First-principles data

Calculations on HfCl4 adsorbed on a full inhibitor layer of trichloro(propyl)silane (bound by Si(nPr)Cl3 + H* → SiC3H7Cl2* + HCl; 2.5 per nm²), less one molecule per cell, on amorphous HfO2 with 6.7 OH/nm² (1.19 nm² cell) with HSE06-D3(BJ)//r2SCAN+rVV10 (remark: not checked against measurements; one patch of a glass that a learned potential made) yield a molecular adsorption energy (negative if bound) of -2.14 eV.